At the SOGGA level, a neutral Ru-site vacancy (V_{Ru}) in Ta₃Ru₂Al in P4/mmm, #123 (24-atom supercell) shows a density of states within about 0.4 eV of the Fermi level of 0.733 states/eV per atom.

At the TM level, a neutral Ge-site vacancy (V_{Ge}) in Ba₂Au₆Ge₃ in P31m, #157 (33-atom supercell) shows a density of states within about 0.4 eV of the Fermi level of 0.393 states/eV per atom.

At the MS-B86bl level, a Cd atom occupying a Mn lattice site (Cd_{Mn}) in CuMnTe₂ in P-4m2, #115 (25% Cd doping) shows a density of states within about 0.4 eV of the Fermi level of 0.549 states/eV per atom, a spin polarisation near the Fermi level of 34.01 % and a largest spin moment on one atom of 4.202 μB.

According to r2SCAN+rVV10, an As atom occupying an Al lattice site (As_{Al}) (site 3 of 3) in WAl₅ in P6₃22, #182 (10% As doping) has a density of states within about 0.4 eV of the Fermi level of 0.284 states/eV per atom.

At the r2SCAN+rVV10 level, a Sn atom occupying a Cr lattice site (Sn_{Cr}) in NbCrN in P4/nmm, #129 (substitution level 1/8) shows a density of states within about 0.4 eV of the Fermi level of 0.413 states/eV per atom.

At the r2SCAN-L level, Hf₃S₄Te₂ in C2/m, #12 (remark: doubtful: the average over energy may be far from the value at the Fermi level itself, and can even change the other way) shows a density of states within about 0.4 eV of the Fermi level of 0.135 states/eV per atom.

At the LDA level, a Ti atom occupying a Hf lattice site (Ti_{Hf}) in ordered Hf₀.₅Zr₀.₅Zn₂ in F-43m, #216 (substitution level 1/4) shows a density of states within about 0.4 eV of the Fermi level of 0.851 states/eV per atom, a spin polarisation near the Fermi level of -1.79 %, a net spin moment of the cell of 4.282 μB and a largest spin moment on one atom of 1.285 μB.

According to PBEsol, ZrCrB in P4/nmm, #129 has a density of states within about 0.4 eV of the Fermi level of 0.613 states/eV per atom.

At the LDA level, a Ga atom occupying a Zn lattice site (Ga_{Zn}) (site 3 of 3) in YZn₁₂ in C2/m, #12 (substitution level 1/24) shows a density of states within about 0.4 eV of the Fermi level of 0.217 states/eV per atom.

At the PBEsol level, a Fe atom occupying a Co lattice site (Fe_{Co}) in CoNiSi₄ in Pmmn, #59 (substitution level 1/4) shows a density of states within about 0.4 eV of the Fermi level of 0.241 states/eV per atom.

At the HSE06 level, Sr₂Ag₃Zn in Fmmm, #69 shows a density of states within about 0.4 eV of the Fermi level of 0.444 states/eV per atom.

According to PBEsol, a Zr atom occupying a Hf lattice site (Zr_{Hf}) (3-fold site) in Hf₈C₄N in R-3m, #166 (substitution level 1/16) has a density of states within about 0.4 eV of the Fermi level of 0.355 states/eV per atom.

According to PBEsol, Sr₂CaLaNi₈ in R3m, #160 has a density of states within about 0.4 eV of the Fermi level of 0.753 states/eV per atom and an energy of mixing from Ca3LaNi8 and Sr3LaNi8 in the R3m structure of 6.595 meV/atom.

According to r2SCAN+SOC, a Hf atom occupying a Ti lattice site (Hf_{Ti}) (next to 1 Ti, 12 V and 3 Zr) in ordered Zr₀.₂₅Ti₀.₇₅V₂ in P3m1, #156 (substitution level 1/9) has a density of states within about 0.4 eV of the Fermi level of 1.687 states/eV per atom.

At the PBEsol level, a Pd atom occupying a Sn lattice site (Pd_{Sn}) in Ti₂Sn in P6₃/mmc, #194 (25% Pd doping) shows a density of states within about 0.4 eV of the Fermi level of 1.203 states/eV per atom.

According to HSE06, CaAg₄Al₆ in P-6m2, #187 has a density of states within about 0.4 eV of the Fermi level of 0.246 states/eV per atom.

At the r2SCAN+rVV10 level, Ni4ZnO8 in R-3m (remark: not the ground state) shows a density of states within about 0.4 eV of the Fermi level of 0.275 states/eV per atom, a spin polarisation near the Fermi level of 10.65 % and a largest spin moment on one atom of 1.651 μB.

At the PBEsol level, a neutral In-site vacancy (V_{In}) in Ni₆In₂N in P4/mmm, #123 (36-atom supercell) shows a density of states within about 0.4 eV of the Fermi level of 0.818 states/eV per atom.

At the PBEsol level, a neutral Ag-site vacancy (V_{Ag}) in AgSnF₆ in P-1, #2 (32-atom supercell) shows a density of states within about 0.4 eV of the Fermi level of 0.381 states/eV per atom.

According to PBEsol, a Fe atom occupying a Mn lattice site (Fe_{Mn}) in Mn₂Rh₃Sb in P-3m1, #164 (substitution level 1/12) has a density of states within about 0.4 eV of the Fermi level of 0.710 states/eV per atom, a spin polarisation near the Fermi level of -23.61 %, a net spin moment of the cell of 54.95 μB and a largest spin moment on one atom of 3.824 μB.

At the HSE06 level, an Al atom occupying an In lattice site (Al_{In}) in hexagonal Ni₃In (substitution level 1/6) shows a density of states within about 0.4 eV of the Fermi level of 0.354 states/eV per atom, a spin polarisation near the Fermi level of -31.59 % and a largest spin moment on one atom of 0.711 μB.

At the LDA (VWN) level, Pt₂Si₃ in P6₃/mmc, #194 shows a density of states within about 0.4 eV of the Fermi level of 0.293 states/eV per atom.

At the AM05 level, a Ga atom occupying a Ge lattice site (Ga_{Ge}) (next to 2 Ge and 6 Sc) in ScGe₂ (scandium digermanide) in Cmcm, #63 (substitution level 1/36) shows a density of states within about 0.4 eV of the Fermi level of 0.437 states/eV per atom.

At the r2SCAN+rVV10 level, a neutral Co-on-Fe antisite in FeCo2 in P4/mmm (24-atom cell) shows a density of states within about 0.4 eV of the Fermi level of 0.700 states/eV per atom, a spin polarisation near the Fermi level of -61.67 %, a net spin moment of the cell of 52.27 μB and a largest spin moment on one atom of 3.028 μB.

At the PBEsol level, Mg₅Ga₄Al₄ in P-1, #2 shows a density of states within about 0.4 eV of the Fermi level of 0.391 states/eV per atom.

At the LDA level, CuCoCl3Br in P1 shows a density of states within about 0.4 eV of the Fermi level of 0.724 states/eV per atom, a spin polarisation near the Fermi level of -41.79 % and a largest spin moment on one atom of 2.471 μB.

According to PBEsol, Mn₃Fe₃Ni in R3m, #160 (remark: doubtful) has a density of states within about 0.4 eV of the Fermi level of 1.204 states/eV per atom, a spin polarisation near the Fermi level of 14.64 % and a largest spin moment on one atom of 2.297 μB.

According to r2SCAN-L, a neutral O vacancy in Ti8C5O3 in R-3m (32-atom cell) has a density of states within about 0.4 eV of the Fermi level of 0.361 states/eV per atom.

At the HSE06 level, TiCu4Al in Cmmm shows a density of states within about 0.4 eV of the Fermi level of 0.217 states/eV per atom.

According to HSE06, CaNi₂Ga₂ in I4/mmm, #139 has a density of states within about 0.4 eV of the Fermi level of 0.428 states/eV per atom.

At the HSE06 level, a neutral Pd vacancy in PdZn3 in I4/mmm (36-atom cell) shows a density of states within about 0.4 eV of the Fermi level of 0.203 states/eV per atom.

At the HSE06 level, Mo8Ru in I4/mmm shows a density of states within about 0.4 eV of the Fermi level of 0.622 states/eV per atom.